Calculated properties

DFT-r2SCAN predicts that Ti7MoN8 in Fm-3m has a bulk modulus of 305 GPa. r2SCAN shifted to the HSE06 gap predicts that CaInTaO<sub>5</sub> in No. 15 has an onset of direct absorption at 1 per μm of 4.80 eV, a calculated onset above band gap of 0.50 eV, an onset of direct absorption at 10 per μm of 5.43 eV, a direct absorption at 589 nm of 0.00 per μm and an efficiency of an ideal solar cell 0.5 μm thick by direct absorption of 0.0 %. DFT-r2SCAN predicts that Ca3Ag3Au2 in P-62m (remark: metallic, and in good metals electrons carry most of the heat) has a bulk over shear modulus of 2.39, a longitudinal sound speed of 3.42 km/s, a transverse sound speed of 1.77 km/s, a mean sound speed of 1.99 km/s, a Debye temperature of 207 K and a minimum lattice thermal conductivity of 0.47 W/(m K). DFT-r2SCAN predicts that ZnGe<sub>14</sub>Si<sub>17</sub> in No. 6 has an electrons per atom (filled shells, Si 3p) of 2.8 and a band centre from the Fermi level (filled shells, Si 3p) of -3.69 eV. DFT-r2SCAN predicts that Rb<sub>2</sub>Zn<sub>3</sub>ScF<sub>12</sub> in No. 166 has a field gradient's asymmetry (Sc) of 0.00, a quadrupole coupling size (Sc) of 8.87 MHz and a highest NQR line (Sc) of 1.90 MHz. DFT-r2SCAN gives NiRhZnGe in No. 119 a wavelength (dip in reflectance) of 560 nm and a reflectance (dip in reflectance) of 48 %. DFT-r2SCAN predicts that V<sub>2</sub>WPd in No. 65 has a plasma frequency of 4.18 eV, a rms Fermi velocity of 3.39 ×10⁵ m/s, a resistivity times mean free path of 10.9 ×10⁻¹⁶ Ω m², a lowest plasma frequency of 2.97 eV, a highest plasma frequency of 5.00 eV and a resistivity times mean free path along best axis of 8.21 ×10⁻¹⁶ Ω m². DFT-r2SCAN gives NbCuZnAl in Pmmm a quadrupole coupling size (Cu) of 25.5 MHz, a highest NQR line (Cu) of 12.9 MHz, a field gradient Vzz (Zn) of 5.66 ×10²¹ V/m², a field gradient's asymmetry (Zn) of 0.00, a quadrupole coupling size (Zn) of 16.7 MHz and a highest NQR line (Zn) of 5.01 MHz. r2SCAN+U predicts that LaNiO<sub>3</sub> in No. 74 has a magnetisation of 0.20 T and a spin polarisation at Fermi level of 100 %. DFT-HSE06 gives Ca<sub>5</sub>MgTe<sub>6</sub> in No. 12 a calculated least direct gap of 2.93 eV, a calculated band gap with spin-orbit coupling of 2.07 eV and a calculated least direct gap with spin-orbit coupling of 2.62 eV. DFT-r2SCAN predicts that Sr4Ce3NpN8 in R-3m has an electron density of states mass of 4.6 m_e, an effective density of conduction states at 300 K of 2.5e+20 per cm³, a distance to the next conduction band of its spin of 0.00 eV, a distance to the conduction bottom of the other spin of 0.06 eV, a hole mass of 9.3 m_e and a hole density of states mass of 7.9 m_e. DFT-HSE06 predicts that Na<sub>6</sub>IrO<sub>6</sub>(O<sub>2</sub>) in No. 2 has a calculated band gap of 1.26 eV. r2SCAN+rVV10 predicts that NaLi<sub>2</sub>AsSe<sub>4</sub> in No. 121 has an electrons per atom (filled shells, As 4s) of 1.5, a band centre from the valence band top (filled shells, As 4s) of -12.24 eV, an electrons per atom (filled shells, As 4p) of 2.9, an electrons per atom (filled shells, Se 4p) of 4.8 and a band centre from the valence band top (filled shells, Se 4p) of -1.79 eV. DFT-r2SCAN gives CsTlF<sub>2</sub> in No. 12 an electron density of states mass of 1.2 m_e, an effective density of conduction states at 300 K of 3.4e+19 per cm³, a distance to the next conduction band of 0.62 eV, a hole mass of 1.8 m_e, a hole density of states mass of 3.8 m_e and an effective density of valence states at 300 K of 1.8e+20 per cm³. DFT-r2SCAN gives PaPuS3 in Pnma a resistivity times mean free path along worst axis of 141 ×10⁻¹⁶ Ω m² and a spin polarisation of current of -15 %. DFT-r2SCAN predicts that HfZrCo in Fddd has an electrons per atom (filled shells, Hf 5d) of 3.1, a band centre from the Fermi level (filled shells, Hf 5d) of -1.79 eV, an electrons per atom (filled shells, Zr 4d) of 3.1, a band centre from the Fermi level (filled shells, Zr 4d) of -1.79 eV, an electrons per atom (filled shells, Co 3d) of 7.9 and a band centre from the Fermi level (filled shells, Co 3d) of -1.99 eV. DFT-r2SCAN gives ScZr<sub>4</sub>N<sub>4</sub> in No. 87 a permittivity at 633 nm (ε1) of -11 and a permittivity at 633 nm (ε2) of 22. DFT-r2SCAN gives LaPtAuSn<sub>2</sub> in No. 129 a resistivity times mean free path along worst axis of 25.8 ×10⁻¹⁶ Ω m². DFT-r2SCAN gives the 119Sn Mössbauer spectrum of BaSrIn2Sn2 in P63/mmc an isomer shift against CaSnO3 or SnO2 (Sn) of 2.00 mm/s, a quadrupole splitting (Sn) of 0.45 mm/s, a field gradient Vzz (Sn) of -5.47 ×10²¹ V/m² and a field gradient's asymmetry (Sn) of 0.00. r2SCAN+U+rVV10 gives K<sub>6</sub>Co<sub>3</sub>Br<sub>14</sub> in No. 143 a formation energy of -1.25 eV/atom. r2SCAN+rVV10 gives Cs<sub>2</sub>SnIBr<sub>5</sub> in No. 107 a mean electron effective mass of 0.35 m_e. r2SCAN+rVV10 gives Sr<sub>2</sub>BiGaTe<sub>5</sub> in No. 36 an elastic constant (C44) of 14.6 GPa, an elastic constant (C55) of 32.5 GPa and an elastic constant (C66) of 19.0 GPa. GW (G0W0 from r2SCAN) gives K<sub>4</sub>Be<sub>3</sub>O<sub>5</sub> in No. 15 a calculated least direct gap of 6.26 eV, a quasiparticle weight at valence top of 0.79 and a quasiparticle weight at conduction bottom of 0.87. DFT-r2SCAN gives AgAuZn<sub>3</sub> in No. 62 an interband ε2 (3 eV) of 10 and an interband ε2 (5 eV) of 3.4. DFT-r2SCAN predicts that HgCr<sub>4</sub>Se<sub>8</sub> in No. 216 has a formation energy of -0.66 eV/atom. DFT-r2SCAN gives LuCuO2 in R-3m a mean electron effective mass of 0.71 m_e. DFT-r2SCAN gives NbAl in No. 123 a reflectance (450 nm) of 45 %, a reflectance (550 nm) of 54 %, a reflectance (633 nm) of 58 % and a reflectance (650 nm) of 59 %. DFT-r2SCAN predicts that Ca<sub>2</sub>ZnPtO<sub>6</sub> in No. 14 has a field gradient Vzz (Ca) of -2.23 ×10²¹ V/m², a field gradient's asymmetry (Ca) of 0.29, a quadrupole coupling size (Ca) of 2.20 MHz, a highest NQR line (Ca) of 0.467 MHz, a field gradient Vzz (Zn) of -1.81 ×10²¹ V/m² and a field gradient's asymmetry (Zn) of 0.50. r2SCAN+rVV10 gives NaH<sub>2</sub>SeI in No. 51 a mean electron effective mass of 0.35 m_e. r2SCAN+rVV10 gives Cs<sub>3</sub>CeY<sub>2</sub>S<sub>6</sub> in No. 12 an energy above hull of 6 meV/atom, a cohesive energy of 4.98 eV/atom and a density of 4.25 g/cm³. DFT-HSE06 predicts that CoFeCrO4 in P41 has a sizes of the largest moments within atomic spheres (Fe) of 3.81 μB, a sizes of the largest moments within atomic spheres (Co) of 2.57 μB and a sizes of the largest moments within atomic spheres (Cr) of 2.40 μB. DFT-r2SCAN gives CaMgAuGa in No. 12 a permittivity at 633 nm (ε1) of -7.6 and a permittivity at 633 nm (ε2) of 15.